r2SCAN predicts that chalcopyrite AgGaS2 (space group I-42d) has a magnetic moment per atom of 0.0 Bohr magnetons per atom.

r2SCAN predicts that MgNi4As2 (space group P42/mnm) has a magnetic moment per atom of 0.0 Bohr magnetons per atom.

r2SCAN predicts that MgSnTeO6 (space group P312) has a magnetic moment per atom of 0.0 Bohr magnetons per atom.

r2SCAN+rVV10 gives Ca2SnGeTe4 (space group Pm) a magnetic moment per atom of 0.0 Bohr magnetons per atom.

r2SCAN predicts that La3MgSb5 (space group P63/mcm) has a magnetic moment per atom of 0.0 Bohr magnetons per atom.

r2SCAN gives Be7C2N2 (space group P-4m2) a magnetic moment per atom of 0.0 Bohr magnetons per atom.

r2SCAN gives KBiO2 (space group C2/c) a magnetic moment per atom of 0.0 Bohr magnetons per atom.

r2SCAN+rVV10 predicts that Sn3Te2Se (space group Cm) has a magnetic moment per atom of 0.0 Bohr magnetons per atom.

r2SCAN predicts that NiAs-type MnSe has a magnetic moment per atom of 0.0 Bohr magnetons per atom.

HSE06+D3 predicts that HfSn2S6 (space group P-31m) has a magnetic moment per atom of 0.0 Bohr magnetons per atom.

r2SCAN+U gives NaCoRh2O5 (space group Cmcm) a magnetic moment per atom of 0.1 Bohr magnetons per atom.

r2SCAN predicts that ZnGa2SnN4 (space group P-42m) has a magnetic moment per atom of 0.0 Bohr magnetons per atom.